{"compound": "W segregated at the Σ3 (112)[1-10] symmetric tilt grain boundary in fcc Ir", "system": "one solute atom per 0.72 nm²", "method": "r²SCAN", "remark": "this method missed its lab check", "solute segregation energy to the lowest-energy site from a substitutional site in bulk Ir (negative if bound) [eV]": 0.10}